Simulation summary

AuPt in P-6m2 was studied in GGA-PBE, where its volume per atom equals 17 Å³/atom.
MgPbSSe in P3m1 was studied in PET-MAD-S 1.6 (machine-learned potential), where its volume per atom equals 30 Å³/atom.
Within GGA-PBE, In2Ga2P3Sb in Amm2 is found to have a volume per atom of 26 Å³/atom.
Within PET-OMat-S (machine-learned potential), Nb2Ta2AsP3 in C2 (+1% axial strain in the [100] direction) is found to have a volume per atom of 17 Å³/atom.
Within SevenNet-l3i5 (machine-learned potential), ZrHf2C3 in Cmcm is found to have a volume per atom of 13 Å³/atom.
Within MACE-MPA-0+D3(BJ) (machine-learned potential), Sr2ZrHfO6 in I4/m is found to have a volume per atom of 14 Å³/atom.
Within GGA-PBEsol, La2MoN2O2 in P-6m2 (at 10 GPa) is found to have a volume per atom of 14 Å³/atom.
Within GGA-PBE, PdPtSi in I-4m2 is found to have a volume per atom of 16 Å³/atom.